Crystal, Space group, Functional, DOS at the Fermi level [per eV per atom]
monoclinic Sr₃Ni₂Sn₃, No. 12, r²SCAN, 0.55
tetragonal Hf₃FeAl₁₂, No. 123, r²SCAN, 0.32
monoclinic La₃RuAg₂, No. 10, r²SCAN, 0.81
La2FeIr4P3, P-4m2, r²SCAN, 0.31
orthorhombic Ba₆MgSi₂, No. 71, r²SCAN, 0.34
Ca4Pd2AgAu, R-3m, r²SCAN, 0.47
hexagonal LaTiSi₃, No. 194, r²SCAN, 0.28
tetragonal Cu₃MnS₄, No. 121, r²SCAN, 0.46
triclinic Pt₆Cu₅, No. 1, r²SCAN, 0.64
monoclinic La₃Ga₂Si₄, No. 12, r²SCAN, 0.46
orthorhombic Ti₄VAl₃, No. 51, r²SCAN, 0.50
orthorhombic ordered In₀.₁₈₇₅Ga₀.₈₁₂₅, No. 25, r²SCAN, 0.37